Compound, Symmetry, Case, Functional, Result
ScCoGe, -, "(10-10) film, about 11 Å thick (on the ordered crystal's own axes)", PBEsol+DMFT, long-time d-shell moment in the paramagnet (maximum over sites) 0.378 μ_B; highest instantaneous on-site magnetic moment of the d electrons 1.479 μ_B; ratio of the quasiparticle effective mass to the band mass 1.374
cesium manganese arsenide CsMnAs, P4/nmm, -, PBEsol+DMFT, long-time d-shell moment in the paramagnet (maximum over sites) 3.400 μ_B; highest instantaneous on-site magnetic moment of the d electrons 3.591 μ_B
KCrC4H4O10, C2/m, "neutral O vacancy (site 3 of 3), periodic cell with 40 atoms", PBEsol+DMFT, long-time d-shell moment in the paramagnet (maximum over sites) 2.991 μ_B; highest instantaneous on-site magnetic moment of the d electrons 3.135 μ_B
γ′-TiCo3, -, "Ir substituting for Co, 1/24 substitution", PBEsol+DMFT, long-time d-shell moment in the paramagnet (maximum over sites) 0.348 μ_B; highest instantaneous on-site magnetic moment of the d electrons 1.615 μ_B